At the HSE06 hybrid DFT level, Cu replacing Si in 4H-silicon carbide (4H polytype, charge 0, spin 3/2, on the hexagonal site of Si, about C3v symmetry, nucleus: C with 3 Si at 1.86 to 1.87 Å and 1 Cu at 2.01 Å, 2.01 Å from the atom with the most spin, mean of 3 alike) shows an isotropic ¹³C hyperfine coupling constant of 20.3 MHz, a dipolar part of the ¹³C hyperfine interaction, (A∥ − A_iso)/2 of 11.9 MHz, a net spin within the atom's Voronoi cell of 0.413 electrons, a s contribution to the site's PAW-sphere spin magnetisation of 0.016 electrons and a PAW-sphere p spin population of the atom of 0.223 electrons.

According to DD-PBE0 on HSE06 geometries, a vacancy of C next to interstitial H in C in Fd-3m (charge 0, spin 3/2, about C3v symmetry, nucleus: C with 1 H at 1.12 Å and 3 C at 1.52 Å, 2.73 Å from the atom with the most spin) (remark: a state with opposed spins is lower; not HSE06's ground state) has an isotropic ¹³C hyperfine coupling constant of 29.1 MHz, a dipolar part of the ¹³C hyperfine interaction, (A∥ − A_iso)/2 of 6.49 MHz and a net spin within the atom's Voronoi cell of 0.112 electrons.

According to r2SCAN on HSE06 geometries, the Cu interstitial neighboring C replacing O in quartz (silica) in P3_221 (charge 0, spin 1/2, about C1 symmetry, nucleus: C with 2 Si at 1.76 Å and 1 Cu at 1.82 Å, part of the defect and with the most spin) (remark: in a test radical the isotropic part was over 25% off the all-electron value) has an isotropic ¹³C hyperfine coupling constant of 114 MHz and a dipolar part of the ¹³C hyperfine interaction, (A∥ − A_iso)/2 of 59.3 MHz.